Simulation summary

compound  symmetry  system  method  ΔE$_f$ [eV/atom]
LaPd$_2$Au  Pmma, no. 51  -  r2SCAN  -0.8
HfZrV$_2$S$_8$  C2/m, no. 12  2D sheet, 1-layer  r²SCAN+D3(BJ)  -1.3